Simulation summary

rev-vdW-DF2 gives NbSn2Te3SSe2 (space group Cm) a density of states within about 0.4 eV of the Fermi level of 0.386 states/eV per atom.